Calculated properties

Calculations on a Ga–vacancy defect pair (Ga$_{Zr}$–v$_{O}$) in monoclinic ZrO$_{2}$ (charge -3, on the O site with 3 Zr at 2.05 to 2.16 Å, atom: Zr with 6 O at 2.08 to 2.24 Å and 1 Ga at 2.75 Å, 2.1 Å from the defect) with HSE06 ΔSCF on r²SCAN geometries (remark: such values missed their lab check, which had only other elements) yield a change in zirconium 3d binding energy from its perfect-crystal value of -2.37 eV.

Calculations on a vacancy of Si next to interstitial H in ZrSiO4 (I41/amd) (charge -3, atom: Zr with 8 O at 1.92 to 2.38 Å, 3.5 Å from the defect) with PBEsol ΔSCF on r²SCAN geometries (remark: such values missed their lab check, which had only other elements) yield a change in zirconium 3d binding energy from its perfect-crystal value of -1.46 eV.

With HSE06 ΔSCF on r²SCAN geometries, we obtain for Zr on La's site next to interstitial H in hexagonal La2O3 (P-3m1) (charge -2, atom: Zr with 5 O at 2.06 to 2.22 Å, part of the defect) (remark: such values missed their lab check, which had only other elements) a Zr 3d core-level shift with respect to Zr_La in the +1 charge state of -2.23 eV.